{"formula": "Ho2VFeO6", "sg": "P21/c", "xc": "PBE+U", "E_f [eV atom⁻¹]": -3.10}
{"formula": "Na6CuCrF12", "sg": "R-3", "xc": "PBE+U", "E_f [eV atom⁻¹]": -2.82}
{"formula": "InSbS2", "sg": "R-3m", "xc": "DFT-PBEsol", "E_f [eV atom⁻¹]": -0.29}
{"formula": "Ti2PdNiSi2", "sg": "P21/m", "xc": "WC", "remark": "doubtful: it includes the strain energy of another functional's geometry", "E_f [eV atom⁻¹]": -0.89}
{"formula": "hexagonal vanadium diboride", "xc": "PET-OMAD-S (machine-learned potential)", "E_f [eV atom⁻¹]": -0.80, "observed": "formation enthalpy = -203.8 kJ/mol (hexagonal, 298 K)"}
{"formula": "LaNi2Si", "sg": "R-3m", "xc": "SCAN", "remark": "doubtful: it includes the strain energy of another functional's geometry", "E_f [eV atom⁻¹]": -0.67}
{"formula": "BiSbSe3", "case": "sheet", "xc": "PBE+D3", "E_f [eV atom⁻¹]": -0.26}
{"formula": "ordered Sn0.5Si0.5S2", "sg": "F-43m", "xc": "DFT-PBE", "E_f [eV atom⁻¹]": 0.14}
{"formula": "Ta7Cr3B8", "sg": "P6/mmm", "xc": "DFT-PBE", "E_f [eV atom⁻¹]": -0.72}
{"formula": "Ge7C", "sg": "Cm", "xc": "PET-OMat-S (machine-learned potential)", "E_f [eV atom⁻¹]": 0.27}
{"formula": "In4GaSb3P2", "sg": "Imm2", "xc": "DFT-PBE", "E_f [eV atom⁻¹]": -0.18}
{"formula": "CsRbW4N12", "sg": "F-43m", "xc": "DFT-PBEsol", "E_f [eV atom⁻¹]": 0.46}
{"formula": "AlNbP2Cl2", "sg": "P2/m", "xc": "DFT-PBE", "E_f [eV atom⁻¹]": -0.48}
{"formula": "ScPbAsI2", "sg": "P-6m2", "xc": "optB88-vdW", "E_f [eV atom⁻¹]": -0.71}
{"formula": "GeInSbTe4", "sg": "I-4m2", "xc": "DFT (LDA)", "E_f [eV atom⁻¹]": -0.04}
{"formula": "SrAsNO2", "sg": "P4/mmm", "xc": "MACE-MPA-0 (machine-learned potential)", "E_f [eV atom⁻¹]": -1.18}